Simulation summary

- MnRb₃O₄ (I-42m), on the lattice of K3MnO4: PBEsol+U magnetic moment 0.25 μB/atom
- PrKS₂ (R-3m), -0.8% biaxial strain in the (0001) plane: PBEsol magnetic moment 0.50 μB/atom
- Ag2CoSiTe4 (I-42m): vdW-DF-cx magnetic moment 0.36 μB/atom
- Mo₂VSe₄Te₂ (P3m1), on the lattice of NbMo2Se4Te2: TM magnetic moment 0.11 μB/atom
- Co₇Ti (P-6m2), +1.5% biaxial strain in the (0001) plane: r²SCAN (remark: doubtful) magnetic moment 1.21 μB/atom
- Os₃MnHf₂ (R-3m): mBEEF magnetic moment 0.39 μB/atom
- KRhF6 (R-3), +2% biaxial strain in the (10-10) plane: LDA magnetic moment 0.25 μB/atom
- CuCo₄Ta (F-43m): r²SCAN (remark: doubtful) magnetic moment 0.85 μB/atom
- NiNb2O6 (P42/mnm): N12 magnetic moment 0.22 μB/atom
- Pd₂MnSb (Fm-3m), on the lattice of MnNi2Sb: PBEsol magnetic moment 0.94 μB/atom [measured: unstrained Pd2MnSb (phase not stated): saturation moment per atom = 1.1 μB]
- AuCu₂Fe (R-3m), on the lattice of FePd2Au: optPBE-vdW magnetic moment 0.73 μB/atom
- U2Co3Si (P63/mmc), +3.6% biaxial strain in the (0001) plane: HSE06 magnetic moment 0.47 μB/atom